We ran PBEsol on r²SCAN+rVV10 geometries on a free-standing (001) film of 6 cation layers cut from monoclinic (P21/c) ZrO2 (2×1 cell, bare, doped with 1 Si for Zr per 54 Å² cell, dopants in the outermost cation layer) (remark: not checked against measurements) and found that its Si solution energy E_sol (α-cristobalite as source, monoclinic ZrO2 as by-product) is -0.702 eV per Si and its doping-induced change in the vacuum level difference (dopant-side surface minus opposite surface) is -0.21 eV. We ran harmonic transition-state theory on r²SCAN+rVV10//rev-vdW-DF2 on the reaction Hf(CH3O)(MeCp)(CH3)* → Hf(CH3O)(MeCp)* + CH3* on Hf/N-terminated HfN(100) (remark: the same calculation in rev-vdW-DF2 missed its lab check on barriers; the saddle has no imaginary mode on a rigid slab) and found that its log10 of the forward rate constant in s⁻¹ at 200 °C is 5.6, its log10 of the forward rate constant in s⁻¹ at 300 °C is 6.9, its log10 of the forward rate constant in s⁻¹ at 400 °C is 7.7 and its log₁₀(k_−1/s⁻¹), reverse step, per site with θ = 1 for each reacting adsorbate, T = 300 °C is 6.8. We ran r²SCAN ΔSCF on r²SCAN+rVV10 geometries on an N atom (bonded to 2 C and Zr, and to Si of the surface; one of 3 alike) of intact adsorbed Zr(NEtMe)4 on β-Si3N4 (0001) surface without adsorbates (coverage 0.67 × 10¹⁴ cm⁻²) (remark: its lab check passed, but had no case like this; the surface is metastable, as it has a lower form; partly dissociated, with a bond stretched by over 18%) and found that its BE(N 1s) relative to E_vac of the surface prior to adsorption (single-line experimental calibration) is 404.51 eV, its N 1s core-level shift with respect to the substrate line is 1.87 eV, its initial-state contribution to the substrate-referenced nitrogen 1s binding-energy shift is 1.78 eV and its final-state term of ΔE_B(N 1s) relative to the substrate peak is 0.09 eV. We ran HSE06 ΔSCF on r²SCAN+rVV10 geometries on a surface Si atom (bonded to 3 C, and to C and Zn of the adsorbate; level with the adsorbate-free surface's top heavy atom) beside reacted ZnEt2 (split into C2H5Zn (on C and Si) and C2H5 (on Si)) on unterminated 4H-SiC(11-20) surface (coverage 0.93 × 10¹⁴ cm⁻²) (remark: its lab check passed, but had no case like this; other products may be lower) and found that its BE(Si 2p3/2) relative to E_vac of the surface prior to adsorption (single-line experimental calibration) is 105.33 eV and its Si 2p3/2 core-level shift with respect to the substrate line is -0.23 eV. When interstitial germanium in cubic Cu2O (cuprous oxide) (Pn-3m, cubic) (at the energy minimum of the migration path) is calculated with HSE (remark: a rival form or path lies close; not checked against measurements), the V_rel (q = +2, E_F = VBM) is 19.5 Å^3 and the ΔV_rel (q = +2, E_F = E_C) is 27.1 Å^3. When gaseous Co(EtCp)(OH) (name: (ethylcyclopentadienyl)(hydroxo)cobalt) is calculated with ωB97M-V without VV10//ωB97X-D3(BJ) (remark: not checked against measurements), the average static electronic dipole polarizability is 15.8 Å^3. We ran B3LYP-D4/C-PCM on the SiO2 model cluster Si(OH)2F-OSi(OH)3 at the first transition state of its silicon–oxygen bond cleavage by H3PO4 in aqueous medium (no further explicit waters, etchant at 1 mol/L, associative path; at this point: Si-O forms) and found that its Si–O_LG distance (LG: leaving group) is 1.634 Å, its imaginary frequency magnitude is 96 cm^-1, its d(Si–O) of the forming bond is 2.136 Å and its attack angle relative to the bond to the leaving group is 86 degrees. We ran ωB97X-D3(BJ) on the reactant complex of the gas-phase ligand exchange Sc(acac)3 + BH3 → ScH(acac)2 + BH2OC(CH3)(CHC(CH3)(O)) (singlet; acac: acetylacetonate) and found that its Sc–O distance (bond broken in the reaction) is 2.13 Å, its Sc-O MBO (bond broken on reaction) is 0.79, its B–H distance (bond broken in the reaction) is 1.21 Å, its B-H MBO (bond broken on reaction) is 0.97, its scandium–hydrogen distance for the bond that the reaction forms is 3.67 Å and its Sc–H Mayer BO (bond made in the reaction) is 0.00. When an O atom (neighbours In at 2.05 Å (which has 5 O), In at 2.16 Å (5 O), Zn at 2.16 Å (5 O), Zn at 2.30 Å (4 O); 2.85 Å from the defect) at an O vacancy holding one H (charge +1; as H on metal; the missing O was bonded to 2 In and 1 Zn; nearest metals Zn at 1.9 Å, In at 2.2 Å, In at 2.5 Å, Zn at 3.2 Å and In at 3.2 Å) in a-InZnO (In:Zn = 5:1) is calculated with LAK ΔSCF on r²SCAN geometries (remark: not checked against measurements; a learned potential made the glass; without the cell's charged background, about 0.2 eV higher per unit of positive charge), the oxygen 1s core-level binding energy minus its mean value in the film without defects is -0.10 eV. When a 2-atom In cluster on TiN(111) capped by 1 ML F occupying the N sites of the following layer (best structure from the search, no reaction with the substrate) is calculated with RPBE (remark: the same calculation in r2SCAN+rVV10 missed its lab check; an idealized termination), the binding energy per atom relative to isolated adatoms (positive = bound) is 0.05 eV, the energy cost of splitting off one atom as an isolated adatom is 0.09 eV and the mean adsorption energy per atom relative to free atoms (positive = exothermic) is 0.78 eV. We ran r²SCAN on a Zn atom (neighbours O at 1.96, 1.97, 2.04 and 2.05 Å; nearest metal Zn at 2.65 Å; 3.93 Å from the defect) at an O vacancy (charge +2; the missing O was bonded to 2 Ga and 1 Zn; nearest metals Ga at 3.0 Å, Zn at 3.0 Å, Ga at 3.0 Å, Ga at 3.0 Å and Ga at 3.7 Å) in a-GaZnO (Ga:Zn = 1:1) (remark: not checked against measurements; a learned potential made the glass; includes a lasting rearrangement of the glass; without the cell's charged background, about 0.2 eV higher per unit of positive charge; with the core hole its sign may differ) and found that its initial-state chemical shift of the Zn 1s binding energy from its mean in the defect-free film is 0.12 eV and its initial-state zinc 1s core-electron binding energy minus that of the same atom without the defect is 0.35 eV. When an intermediate of the gas-phase ligand exchange Zr(N(CH3)2)4 + BH3 → ZrH(N(CH3)2)3 + BH2N(CH3)2 (2S+1 = 1, both reactant-side and product-side bonds present) is calculated with r²SCAN-D4//ωB97X-D3(BJ) (remark: not checked against measurements), the enthalpy change from the free reactants at 298 K is -215.2 kJ/mol. We ran transition-state theory on PBEsol on a single Zr adatom on the W(211) surface (remark: the same calculation in r2SCAN+rVV10 missed its lab check on barriers; the prefactor is assumed, and may be tenfold off) and found that its site-exchange rate per path with a top-layer atom, 25 °C is 1.1e-25 s⁻¹, its site-exchange rate per path with a top-layer atom, 100 °C is 3.6e-18 s⁻¹, its site-exchange rate per path with a top-layer atom, 250 °C is 1.3e-09 s⁻¹ and its site-exchange rate per path with a top-layer atom, 400 °C is 7.3e-05 s⁻¹. We ran r²SCAN+rVV10 on a bilayer of boron phosphide on MoSSe (Se-Mo-S from the bottom) in AbA Bc stacking (sites lettered from the bottom, anions in capitals, strained to a common lattice) (remark: not checked against measurements) and found that its E_VBM(K) − E_vac (top side) is -5.358 eV, its fraction of the VBM probability density in layer 1 from the bottom is 2 %, its fraction of the VBM probability density in layer 2 from the bottom is 98 %, its CBM at K vs. vacuum (top surface) is -4.337 eV, its proportion of the conduction-band-edge state localised in layer 1 from the bottom is 10 % and its proportion of the conduction-band-edge state localised in layer 2 from the bottom is 90 %. When a C atom (in C7H9Mn; bonded to 3 H and C) of the adsorbed product of the step O-H* + Mn(EtCp)2 → O-Mn(EtCp)* + EtCpH on α-cristobalite SiO2(101) surface with 4.9 single silanol groups per nm² (coverage 0.61 × 10¹⁴ cm⁻²) is calculated with PBEsol ΔSCF on r²SCAN+rVV10 geometries (remark: its lab check passed, but had no case like this; the product may have lower forms), the BE(C 1s) relative to E_vac of the surface prior to adsorption (single-line experimental calibration) is 289.81 eV. When antimony at the nitrogen position in wurtzite aluminum nitride (P63mc, hexagonal) (charge +2, spin 1, about Cs symmetry, nucleus: N with 4 Al at 1.87 to 1.90 Å, 3.04 Å from the atom with the most spin) is calculated with HSE, the ¹⁴N isotropic hyperfine coupling constant is 4.68 MHz, the axial part b of the ¹⁴N hyperfine interaction (A∥ = a_iso + 2b) is 1.78 MHz, the C_Q(¹⁴N) is 0.43 MHz, the quadrupolar asymmetry parameter η_Q is 0.47, the atomic spin population (Voronoi partitioning) is 0.067 electrons and the site-projected net spin of s character (PAW sphere) is 0.004 electrons. We ran PW6B95-D3(BJ)//ωB97X-D3(BJ) on the product complex of the gas-phase protolysis Cu(P(CH3)3)(acac) + HCl → Cu(P(CH3)3)Cl + Hacac (singlet; Hacac: acetylacetone (enol), acac: acetylacetonate) (remark: not checked against measurements) and found that its enthalpy change from the free reactants at 298 K is -87.3 kJ/mol. When the gas-phase dissociative ionization e⁻ + Nb(NMe2)4 → Nb(NMe2)3 + NMe2⁺ (rearranged) + 2 e⁻ is calculated with ωB97M-V//ωB97X-D3(BJ) (remark: not checked against measurements), the thermochemical threshold at 0 K is 9.33 eV. When a hafnium–nitrogen defect pair (Hf_Y–N_O) in cubic yttrium oxide (Ia-3, cubic) (charge +1, spin 1/2, on the Y site with 6 O at a mean 2.28 Å, about C1 symmetry, nucleus: O with 1 Hf at 2.11 Å and 3 Y at 2.36 to 2.38 Å, 2.77 Å from the atom with the most spin) is calculated with DD-PBE0 on HSE06 geometries, the isotropic ¹⁷O HFCC is -18.1 MHz, the ¹⁷O anisotropic hfi parameter (A∥ − a)/2 is -8.14 MHz, the oxygen-17 quadrupole coupling constant (QCC) is 1.09 MHz and the atomic spin population (Voronoi partitioning) is 0.046 electrons. When a Ga atom (bonded to 5 O; 3.43 Å from the defect) at interstitial H (charge +1; as a hydroxyl; nearest metals Zn at 2.5 Å, Zn at 2.5 Å, Zn at 2.5 Å, Zn at 2.8 Å and Zn at 2.8 Å) in amorphous Ga-Zn oxide (Ga:Zn = 1:2) is calculated with r²SCAN (remark: not checked against measurements; a learned potential made the glass; without the cell's charged background, about 0.2 eV higher per unit of positive charge; with the core hole its sign may differ), the initial-state chemical shift of the Ga 1s binding energy from its mean in the defect-free film is 0.38 eV and the initial-state gallium 1s core-electron binding energy minus that of the same atom without the defect is -0.05 eV. We ran r²SCAN on an O atom (bonded to 2 In and 1 Zn; 3.44 Å from the defect) at interstitial H (charge +1; as a hydroxyl; nearest metals Ga at 2.4 Å, In at 2.6 Å, In at 2.7 Å, Zn at 2.8 Å and In at 3.0 Å) in amorphous indium gallium zinc oxide with an atomic ratio of In:Ga:Zn = 3:1:1 (remark: not checked against measurements; a learned potential made the glass; without the cell's charged background, about 0.2 eV higher per unit of positive charge; with the core hole its sign may differ) and found that its initial-state chemical shift of the O 1s binding energy from its mean in the defect-free film is -0.10 eV and its initial-state oxygen 1s core-electron binding energy minus that of the same atom without the defect is 0.05 eV. When SiH2Cl2(a) → SiH2Cl(a) + Cl(a) on Si-terminated TaSi2(10-12) predosed to a coverage of 7.9 Br atoms/nm² (surface cell area 1.53 nm²) is calculated with RPBE//rev-vdW-DF2 (remark: the surface itself rearranges; an adsorbed state may be short-lived; it may split as it lands; the layer has a lower arrangement that the search missed; the layer rearranges into a higher form than its reference, and a lower one may exist; may include a further rebuilding of the surface; only an estimate, as no saddle converged; the reactant is unbound in this method, so this means little), the activation energy (E_a) relative to the adsorbed reactant state is 3.49 eV. When lanthanum at the calcium position in α-calcium fluoride (μ_tot(q = +1) = 0 μB, μ_tot(q = 0) = 1 μB) is calculated with HISS, the mass-weighted displacement ΔQ between charge states +1 and 0 is 2.70 amu^½ Å and the maximum displacement of any atom between the q = +1 and q = 0 geometries is 0.18 Å. When the removal of one surface atom as RuI4(g) on I-covered Ru(10-10) at a coverage of 6.5 I atoms/nm², starting from the clean surface (0.92 nm² surface cell) is calculated with RPBE//r²SCAN+rVV10 (remark: not checked against measurements; an upper bound; its electronic state is in doubt; r2SCAN+rVV10's magnetism here may be an artefact), the removal energy at the easiest site found, with any ligands taken from the surface is 6.71 eV. When interstitial copper in hafnon (hafnium silicate) is calculated with HSE (remark: this charge state isn't settled), the r_min(Cu–O), charge state q = -3 is 1.96 Å, the r_min(Cu–O), charge state q = -4 is 1.93 Å and the r_min(Cu–O), charge state q = -5 is 1.92 Å. We ran RPBE on phosphorus segregated at the Ru(0001)∥N-terminated WC-type TaN(0001) coincidence interface (area per solute 1.01 nm², supercell with 16:13 surface cells, rotation angle 13.9°, in-plane strains in TaN of 2.2% and 2.2%) (remark: the same calculation in r2SCAN missed its lab check; an idealized interface, with no sites tried inside the TaN; the fracture surfaces are metastable) and found that its solute-induced change in the work of separation per solute atom in the Rice-Wang model, solute on the TaN side after fracture (negative = embrittling) is -0.18 eV. When the gas-phase ion-pair formation e⁻ + AlMe2(OPh) → AlMe(OPh)⁺ (rearranged) + CH3⁻ + e⁻ is calculated with CCSD(T)//ωB97X-D3(BJ) (remark: not checked against measurements), the thermochemical threshold at 0 K is 9.89 eV. When the reaction AlH(CH3)2* → Al(CH3)2* + H* on Al/Ni-terminated NiAl(110) precovered with 7.5 Cl per nm² (0.94 nm² cell) is calculated with harmonic transition-state theory on rev-vdW-DF2 (remark: this method missed its lab check on clean surfaces' barriers; the layer rearranges into a higher form than its reference, and a lower one may exist; the saddle has no imaginary mode on a rigid slab; the saddle is mainly another motion than the bond's breaking), the log10 of the forward rate constant in s⁻¹ at 200 °C is 11.6, the log10 of the forward rate constant in s⁻¹ at 300 °C is 11.8, the log10 of the forward rate constant in s⁻¹ at 400 °C is 11.9 and the log₁₀(k_−1/s⁻¹), reverse step, per site with θ = 1 for each reacting adsorbate, T = 300 °C is 9.5. When the O atom (of those within 4 Å) whose 1s level changes most at an O vacancy (charge +2) in low-density a-InGaZnO4 (ρ = 4.75 g/cm³) is calculated with LAK with a full core hole on r²SCAN geometries (remark: such values missed their lab check; a learned potential made the glass; some sites aren't minima in HSE06; some sites include a lasting rearrangement of the glass), the standard deviation (1σ) of the O K-edge absorption centroid shift over 36 sites is 0.22 eV, the shift of the intensity-weighted mean energy of the oxygen K-edge absorption from the same atom's defect-free value, averaged across the 3 sites where the absorber is bound to 2 Ga and 1 Zn is -0.01 eV, the shift of the intensity-weighted mean energy of the oxygen K-edge absorption from the same atom's defect-free value, averaged across the 5 sites where the absorber is bound to 2 In and 1 Ga is -0.04 eV, the shift of the intensity-weighted mean energy of the oxygen K-edge absorption from the same atom's defect-free value, averaged across the 3 sites where the absorber is bound to 3 In and 1 Zn is -0.26 eV, the shift of the intensity-weighted mean energy of the oxygen K-edge absorption from the same atom's defect-free value, averaged across the 6 sites where the absorber is bound to 1 In and 2 Ga is -0.12 eV and the mean change in the first moment of the O K-edge absorption spectrum of each atom on introducing the defect, over the 5 O atoms bonded to 1 In, 1 Ga and 1 Zn is -0.10 eV. We ran HSE06 on r²SCAN geometries on a Ga atom (bonded to 4 O; 3.85 Å from the defect) at an O vacancy holding one H (charge -1; as H on metal; the missing O was bonded to 2 Ga and 1 Zn; nearest metals Ga at 1.6 Å, Zn at 1.8 Å, Ga at 3.1 Å, Zn at 3.4 Å and Ga at 3.5 Å) in amorphous Ga-Zn oxide (Ga:Zn = 2:1) (remark: such values missed their lab check; a learned potential made the glass; metals trap two of the electrons) and found that its ⁷¹Ga C_Q is -18.0 MHz. When a gain peak (mostly the O-H stretch of hydrogen-bonded OH bonded to Si; the higher in wavenumber of 2 such) in the infrared difference spectrum (after less before, reacting groups only, field normal to the surface, 20 cm-1 line width) of the step O-H* + MoO2Cl2 → O-MoO2Cl* + HCl on Si0.5Ge0.5(100) surface with OH on the dimer Si and H on the dimer Ge, in a zigzag pattern along each row (cell area 1.2 nm²) is calculated with r²SCAN+rVV10 (remark: one random arrangement of the alloy; the product may have lower forms), the ω_harm is 3698 cm^-1. When a Ga vacancy near the interface of pseudomorphic Al0.5Ga0.5N on GaN(0001) (4.1 Å into the Al0.5Ga0.5N from interface 1, the Ga face, (0001), of GaN against Al0.5Ga0.5N, at a site bonded to 4 N) is calculated with HISS (remark: one site in one model; a metastable level in HSE06; a broken-symmetry spin state; the same calculation in HSE06 missed its lab check), the (+1/0) charge transition level above the VBM of GaN is 1.40 eV.